DFT results

Calculations on interstitial C near the interface of amorphous HfO2 on amorphous InGaZn4O7 (4.5 Å into the amorphous InGaZn4O7 from interface 2, bonded to 3 O at charge +4, bonded to 1 Ga + 2 O at charge +2) with HISS (remark: one site in one model; shallow levels aren't counted) yield a lowest-formation-energy charge state with the Fermi level at the valence band edge of amorphous InGaZn4O7 of 4 e and a charge state of lowest formation energy at the conduction band minimum of amorphous InGaZn4O7 of 2 e.